rocksalt MgO, B substitutional on Mg complexed with a Ga substitutional on Mg, Cs-symmetric defect, net charge 0 by r2SCAN => mean separation of the defect's boron atom from 2 neighbouring oxygen atoms 1.381 Å, net μ_spin 0 μ_B